First-principles data

Task: estimate the DFT-r2SCAN result for Nb substituting for Ti in rock-salt TiN [Fm-3m] (6.25% Nb).
Answer: a 4.252 Å, average distance from the dopant site to its 6 nearest neighbors 2.170 Å and lattice volume change on a per-atom basis 0.859 %